Simulation summary

We ran r²SCAN on magnesium cadmium zinc oxide (MgCdZn2O4) in R3m, rhombohedral and found that its formation enthalpy is -1.81 eV/atom.
When NdHI2 in R3m, rhombohedral (in the LaHI2 lattice) is calculated with mTASK, the maximum site-projected spin moment is 2.933 μB.
We ran r²SCAN on scandium yttrium nitride (Sc3YN2) in P63/mmc, hexagonal (under biaxial strain of -1.2% in the (0001) plane) and found that its strain along the (0001) plane normal is 0.432 %.
We ran vdW-DF-C09 on platinum vanadium nickel germanide (Pt2VNiGe2) in P-4m2, tetragonal and found that its magnetic moment is 0.27 μ_B/atom.
We ran v2-sregTM on RuNiAl2 intermetallic in P4/mmm, tetragonal (under biaxial strain of +3% in the (100) plane) and found that its electronic density of states near the Fermi level (within about 0.2 eV) is 0.236 states/eV per atom and its ⟨v_F⟩ is 6.055 10⁵ m/s.
We ran HISS+SOC on SnAu2SbBi2 in Cm, monoclinic (P = 1 GPa) and found that its computed energy band gap is 0.00 eV.
We ran GGA-PBEsol on CuGeO3 (copper metagermanate) in R3c, rhombohedral and found that its formation enthalpy is -1.14 eV/atom.
When Na2ThP2 in P-3m1 is calculated with HSE, the computed minimum vertical band gap is 2.255 eV, the G_VRH is 33.52 GPa, the Hill Young's modulus E_H is 82.48 GPa, the C11 is 114.3 GPa, the C12 is 33.62 GPa and the C13 is 28.94 GPa.
We ran HSE on SrCaS2O8 in R-3, rhombohedral (uniaxially strained by -0.8% along [0001]) and found that its average strain perpendicular to the loading direction is 0.220 %.
We ran HSE03 on Cu2Ag7 intermetallic in P-31m, trigonal (P = 6 GPa) and found that its electronic density of states near the Fermi level (within about 0.2 eV) is 0.207 states/eV per atom.
We ran TASK on MgCu2SiS4 in Pmn21, orthorhombic and found that its computed energy band gap is 3.02 eV. Experimentally, it has a band gap of 3.2 eV (orthorhombic).
We ran GGA-PBEsol on Ti2Mn2Ir2GaSi in C222, orthorhombic (spin-parallel state) and found that its electronic density of states near the Fermi level (within about 0.4 eV) is 0.742 states/eV per atom, its spin polarisation in the vicinity of the Fermi level is -36.73 % and its maximum site-projected spin moment is 0.410 μB.
When HfZr2SnTe8 in P2/m is calculated with rVV10, the electronic density of states near the Fermi level (within about 0.4 eV) is 0.406 states/eV per atom, the G_VRH is 14.68 GPa, the Hill Young's modulus E_H is 37.73 GPa and the Poisson's ratio (Voigt–Reuss–Hill average) is 0.286.
We ran r2SCAN+rVV10 on cadmium hafnium nitride (CdHfN2) in I41/amd, tetragonal and found that its computed energy band gap is 0.99 eV.
When C24H20ClNO2Te2 in P-1, triclinic is calculated with HSE06+D3(BJ), the computed minimum vertical band gap is 1.367 eV.
We ran GGA-PBEsol on chromium gallium nitride (Cr3GaN) in Cmcm, orthorhombic (remark: doubtful) and found that its longitudinal sound velocity v_l (polycrystalline) is 6.257 km s⁻¹, its transverse sound velocity v_t of the polycrystalline aggregate is 3.611 km s⁻¹ and its Debye temperature Θ_D from the average sound velocity is 539.5 K.